Computed values

At the transition-state theory on optB88-vdW//r2SCAN+rVV10 level, the reaction [C4H7O2]* + Ru(tmm)(CO)3 → [C4H7O2]Ru(tmm)(CO)2* + CO (Ru(tmm)(CO)3 = tricarbonyl(trimethylenemethane)ruthenium) at a full inhibitor layer of butanoic acid (bound by nPrCOOH + NH2* → C4H7O2* + NH3; 4.3 per nm²), less one molecule per cell, on amorphous Si$_{3}$N$_{4}$ with 4.3 NH$_{2}$ and 4.3 NH per 100 Å² of surface (1.16 nm² cell, gas at 10 Pa) (remark: not checked against measurements; an unconfirmed saddle; its edge-sharing tetrahedra may be unusually reactive; one patch of a glass that a learned potential made; the slab has a lower form; with estimated vibrations) shows an Arrhenius activation energy of the reaction from the adsorbed state at 250 °C of 2.04 eV, a log10(k/s⁻¹) from the adsorbed state at 250 °C of -6.2, a log10 k$_{r}$ (reverse reaction, k$_{r}$ in s⁻¹) at 250 °C of 9.9 and a log10 of the reaction probability per impingement at T = 250 °C of -17.4.

At the rev-vdW-DF2//r2SCAN+rVV10 level, the reaction Cl(g) → Cl(surface) on Pt(111) + 15.0 Cl/nm² (adsorbed on the bare surface) (0.80 nm² cell) (remark: r2SCAN+rVV10 missed its lab check; a rebuilt layer, which a real surface needn't reach; r2SCAN+rVV10's magnetism here may be an artefact) shows a mean reaction energy between zero coverage and this coverage of -2.41 eV.

At the r2SCAN+rVV10 level, the band of the antisymmetric Si-H stretch of SiH3 bonded to Si (4 modes per cell) at the reacting site after the step Si2H6(g) → SiH3* + SiH3* (at an adatom and the nearest rest atom (bare Si and bare Si)) on clean Si(111)-2×2 with adatoms (1.5 nm² cell) (remark: not checked against measurements; this method's intensities are noisy on Si and Ge, and weak ones by twofold or more; the product may have lower forms) shows a per-cell infrared absorption intensity for light polarized normal to the surface of 1.1 km/mol.

According to r2SCAN+SOC + Boltzmann transport with a constant mean free path, 3R-tantalum carbosulfide in R$\bar{3}$m (r2SCAN structure) (remark: the same calculation in r2SCAN missed its lab check; without dispersion, so weakly bound layers or chains may lie too far apart; so anisotropic that a polycrystal's value can lie far from the mean; numerically unsure, as it hardly conducts in one direction) has an ordinary low-field Hall coefficient R$_{H}$ for B ∥ a at 295 K (negative for electrons) of 5.67 ×10⁻¹⁰ m³/C, a low-field ordinary Hall coefficient R$_{H}$ at 295 K for B ∥ c of -4.82 ×10⁻¹⁰ m³/C and a direction-averaged ordinary low-field Hall coefficient R$_{H}$ at 295 K (negative for electrons) of 2.18 ×10⁻¹⁰ m³/C.

At the RPBE//r2SCAN+rVV10 level, the removal of one surface atom as SiI4(g) on Si0.5Ge0.5(100)-(2×1), with one H on each dimer atom, after replacing 3.3 H per nm² by I (1.23 nm² cell) (remark: not checked against measurements; an upper bound; one random arrangement of the alloy) shows a removal energy at the easiest site found, with any ligands taken from the surface of 4.15 eV.

According to transition-state theory on r2SCAN+rVV10, the reaction WF5* + H2 → WHF4* + HF on methylated amorphous SiO2 (a model of SiOCH), with 2.8 Si-CH3 and 1.4 OH per nm², carrying the product of O-H* + WF6 → O-WF5* + HF (1.45 nm² cell, gas at 10 Pa) (remark: not checked against measurements; one patch of a glass that a learned potential made; the slab may have a lower form) has a log10 k in s⁻¹ for the product desorption step at 250 °C of 12.7 and a log10 of the reaction probability per impingement at T = 250 °C of -19.7.

At the r2SCAN+rVV10 level, substitutional Hf–S vacancy complex, with Hf at the W site, in freestanding monolayer 2H-WS$_{2}$ (remark: not checked against measurements) shows a formation energy when neutral (from hcp Hf, bcc W and α-S) of 2.38 eV.

According to r2SCAN+rVV10, a surface W atom (bonded to H and 10 W, and to C of the adsorbate; level with the adsorbate-free surface's top heavy atom) beside reacted Ta(NMe2)5 (split into C8H24N4Ta (on W) and C2H6N (on W)) on bare (110)-oriented tungsten surface (coverage 0.88 per nm²) (remark: other products may be lower) has a d_W-H of 2.19 Å, a smallest bonded W–W distance of 2.68 Å, a longest W–W bond length of 3.23 Å and a length of the W-C bond to the adsorbed species of 2.63 Å.

According to RPBE, L12 Pt$_{3}$Ag in Pm$\bar{3}$m has a cell length a of 4.028 Å. In experiments on it, a = 3.9 Å (AuCu3 I type (L1_2)).

According to r2SCAN, a Ga atom (bonded to 5 O; 2.37 Å from the defect) at an O vacancy (charge +2; the missing O was bonded to 3 Ga; nearest metals Ga at 1.8 Å, Ga at 2.2 Å, Ga at 2.4 Å, Ga at 2.4 Å and Ga at 3.2 Å) in amorphous Ga$_{2}$O$_{3}$ (a-Ga$_{2}$O$_{3}$) (remark: not checked against measurements; a learned potential made the glass; includes a lasting rearrangement of the glass; without the cell's charged background, about 0.2 eV higher per unit of positive charge; with the core hole its sign may differ) has a Ga 1s XPS binding energy shift (initial-state approximation) referenced to the mean of all Ga sites in the defect-free film of 0.52 eV and an initial-state ΔBE(Ga 1s) vs. the same atom without the defect of 0.31 eV.

According to PBEsol + Landauer transport, Cl at the symmetric Σ9 (221)[1$\bar{1}$0] tilt GB in Ir (fcc) (substituting for Ir, 2.25 solute atoms per nm²) (remark: the same calculation in r2SCAN missed its lab check on pure metals' clean boundaries; may not be converged) has an increase in resistance-area product over the clean boundary of 0.079 fΩ m², a resistance-area product of 0.689 fΩ m², a mean reflection coefficient for electrons of 57.7 % and a conductance per area from the Landauer formula of 0.8372 ×10¹⁵ S/m².

At the HSE06 on r2SCAN+rVV10 geometries level, wurtzite AlN with 16.7% Ca and 16.7% Zr on the cation sublattice ((0001) film at +3% biaxial strain, one quasi-random Al32Ca8Zr8N48 cell) (remark: this method missed its lab check) shows a calculated VBM–CBM gap (counting any defect levels) of 2.5 eV.